DFT results

With MACE-MPA-0+D3(BJ) (machine-learned potential), we obtain for lutetium yttrium tantalum oxide (LuYTa2O8) (space group P2) a shear modulus (Hill average) of 62.75 GPa, a Young's modulus (Hill average) of 163.1 GPa, a Poisson's ratio (Hill average) of 0.299, a longitudinal speed of sound in a polycrystal of 5.045 km/s, a transverse speed of sound in a polycrystal of 2.700 km/s and an elastic Debye temperature of 390.9 K. Calculations on sodium silver thallium bromide (Na2AgTlBr6) (space group R3) with HISS yield a shear modulus (Hill average) of 5.58 GPa, a Young's modulus (Hill average) of 15.50 GPa, an elastic constant C11 of 31.92 GPa, an elastic constant C12 of 21.04 GPa, an elastic constant C13 of 18.17 GPa and an elastic constant C33 of 32.93 GPa. With PET-OMat-S (machine-learned potential), we obtain for ordered In0.5Ga0.5Bi (space group I-42d) a shear modulus (Hill average) of 15.17 GPa, a Young's modulus (Hill average) of 39.35 GPa, an elastic constant C11 of 45.45 GPa, an elastic constant C12 of 25.65 GPa, an elastic constant C13 of 25.91 GPa and an elastic constant C33 of 44.64 GPa. With PET-OMAD-S+D3(BJ) (machine-learned potential), we obtain for BeCd2ZnS4 (space group R3m) a shear modulus (Hill average) of 23.41 GPa, a Young's modulus (Hill average) of 63.40 GPa, an elastic constant C11 of 99.24 GPa, an elastic constant C12 of 51.02 GPa, an elastic constant C13 of 52.59 GPa and an elastic constant C33 of 153.8 GPa. Calculations on intermetallic TaRuAl (space group P-62m) with SevenNet-0 (machine-learned potential) yield a shear modulus (Hill average) of 33.95 GPa, a Young's modulus (Hill average) of 95.98 GPa, an elastic constant C11 of 239.5 GPa, an elastic constant C12 of 181.8 GPa, an elastic constant C13 of 153.8 GPa and an elastic constant C33 of 218.4 GPa. Calculations on GdFClI (space group R3m) with r2SCAN+D3(BJ) yield a shear modulus (Hill average) of 15.35 GPa, a Young's modulus (Hill average) of 39.47 GPa, an elastic constant C11 of 102.6 GPa, an elastic constant C12 of 45.46 GPa, an elastic constant C13 of 7.93 GPa and an elastic constant C33 of 25.74 GPa. Calculations on niobium nickel silicide (NbNi2Si2) (space group I4/mmm) with MACE-MPA-0 (machine-learned potential) yield a shear modulus (Hill average) of 71.77 GPa, a Young's modulus (Hill average) of 190.4 GPa, an elastic constant C11 of 242.1 GPa, an elastic constant C12 of 150.5 GPa, an elastic constant C13 of 146.7 GPa and an elastic constant C33 of 281.3 GPa. With SevenNet-0 (machine-learned potential), we obtain for TaNbRu4Cu2 (space group I4/mmm) a shear modulus (Hill average) of 25.35 GPa, a Young's modulus (Hill average) of 73.41 GPa, an elastic constant C11 of 303.4 GPa, an elastic constant C12 of 178.3 GPa, an elastic constant C13 of 225.4 GPa and an elastic constant C33 of 244.4 GPa. Calculations on ordered Ta0.5Nb0.5SiC2 (space group P3m1) with GGA-PBEsol yield a shear modulus (Hill average) of 81.15 GPa, a Young's modulus (Hill average) of 215.7 GPa, an elastic constant C11 of 365.4 GPa, an elastic constant C12 of 111.9 GPa, an elastic constant C13 of 135.5 GPa and an elastic constant C33 of 397.9 GPa. Calculations on intermetallic LiTiRhSn (space group F-43m) with GGA-PBEsol yield a shear modulus (Hill average) of 67.55 GPa, a Young's modulus (Hill average) of 174.8 GPa, an elastic constant C11 of 198.4 GPa, an elastic constant C12 of 113.2 GPa and an elastic constant C44 of 92.08 GPa. With PET-OMat-S (machine-learned potential), we obtain for TiNbGeC (space group P-6m2) a shear modulus (Hill average) of 105.4 GPa, a Young's modulus (Hill average) of 262.9 GPa, an elastic constant C11 of 288.6 GPa, an elastic constant C12 of 107.7 GPa, an elastic constant C13 of 115.3 GPa and an elastic constant C33 of 306.4 GPa. With PET-OMat-S (machine-learned potential), we obtain for intermetallic HfCuNi3Zn (space group R3m) a shear modulus (Hill average) of 70.18 GPa, a Young's modulus (Hill average) of 183.3 GPa, an elastic constant C11 of 256.5 GPa, an elastic constant C12 of 105.0 GPa, an elastic constant C13 of 102.4 GPa and an elastic constant C33 of 282.5 GPa. Calculations on ordered LiSrP0.5Sb0.5 (space group P-6m2) with PET-OMat-S (machine-learned potential) yield a shear modulus (Hill average) of 29.17 GPa, a Young's modulus (Hill average) of 69.40 GPa, an elastic constant C11 of 83.72 GPa, an elastic constant C12 of 19.62 GPa, an elastic constant C13 of 19.89 GPa and an elastic constant C33 of 55.28 GPa. With MACE-MPA-0 (machine-learned potential), we obtain for intermetallic YScInGa (space group F-43m) a shear modulus (Hill average) of 19.42 GPa, a Young's modulus (Hill average) of 52.84 GPa, an elastic constant C11 of 75.37 GPa, an elastic constant C12 of 57.20 GPa, an elastic constant C44 of 32.10 GPa and a Poisson's ratio (Hill average) of 0.361. Calculations on ordered Rb0.5Cs0.5HgAs (space group P-3m1) with GGA-PBEsol yield a shear modulus (Hill average) of 16.41 GPa, a Young's modulus (Hill average) of 41.33 GPa, an elastic constant C11 of 74.64 GPa, an elastic constant C12 of 33.41 GPa, an elastic constant C13 of 9.53 GPa and an elastic constant C33 of 33.76 GPa. Calculations on ScGa3N3As (space group P3m1) with SevenNet-l3i5 (machine-learned potential) yield a shear modulus (Hill average) of 30.10 GPa, a Young's modulus (Hill average) of 82.21 GPa, an elastic constant C11 of 133.5 GPa, an elastic constant C12 of 61.36 GPa, an elastic constant C13 of 96.57 GPa and an elastic constant C33 of 182.6 GPa. With MACE-MPA-0 (machine-learned potential), we obtain for In4SnO8 (space group C2/m) a shear modulus (Hill average) of 42.19 GPa, a Young's modulus (Hill average) of 110.7 GPa, a Poisson's ratio (Hill average) of 0.312, a longitudinal speed of sound in a polycrystal of 5.070 km/s, a transverse speed of sound in a polycrystal of 2.652 km/s and an elastic Debye temperature of 357.9 K. With DFT-LDA, we obtain for ZnBiBr (space group Cmcm) a shear modulus (Hill average) of 12.33 GPa, a Young's modulus (Hill average) of 31.90 GPa and a Poisson's ratio (Hill average) of 0.293. With GGA-PBEsol, we obtain for HfTi2Os3Al6 (space group Imm2) a shear modulus (Hill average) of 49.44 GPa, a Young's modulus (Hill average) of 136.1 GPa, a Poisson's ratio (Hill average) of 0.376, a longitudinal speed of sound in a polycrystal of 5.120 km/s and a transverse speed of sound in a polycrystal of 2.283 km/s. With PET-OMat-S (machine-learned potential), we obtain for silver cadmium gallium telluride (AgCd2GaTe4) (space group I-42m) a shear modulus (Hill average) of 14.58 GPa, a Young's modulus (Hill average) of 38.65 GPa, an elastic constant C11 of 49.38 GPa, an elastic constant C12 of 31.35 GPa, an elastic constant C13 of 30.94 GPa and an elastic constant C33 of 47.04 GPa. With GGA-PBEsol, we obtain for ordered InSb0.5P0.5 (space group P-4m2) a shear modulus (Hill average) of 24.31 GPa, a Young's modulus (Hill average) of 63.17 GPa, an elastic constant C11 of 89.94 GPa, an elastic constant C12 of 26.23 GPa, an elastic constant C13 of 41.09 GPa and an elastic constant C33 of 75.10 GPa. With PET-OMAD-S (machine-learned potential), we obtain for half-Heusler TaRhSn a shear modulus (Hill average) of 73.95 GPa, a Young's modulus (Hill average) of 194.2 GPa, an elastic constant C11 of 268.2 GPa, an elastic constant C12 of 125.5 GPa, an elastic constant C44 of 75.72 GPa and a Poisson's ratio (Hill average) of 0.313. With MACE-MPA-0 (machine-learned potential), we obtain for BaV2As2O11 (space group R-3m) a shear modulus (Hill average) of 33.30 GPa, a Young's modulus (Hill average) of 85.80 GPa, an elastic constant C11 of 151.3 GPa, an elastic constant C12 of 78.03 GPa, an elastic constant C13 of 37.40 GPa and an elastic constant C33 of 68.89 GPa. Calculations on lanthanum scandium nitride (LaSc2N) (space group R-3m) with MACE-MPA-0 (machine-learned potential) yield a shear modulus (Hill average) of 36.60 GPa, a Young's modulus (Hill average) of 91.66 GPa, an elastic constant C11 of 153.7 GPa, an elastic constant C12 of 36.98 GPa, an elastic constant C13 of 23.06 GPa and an elastic constant C33 of 98.11 GPa.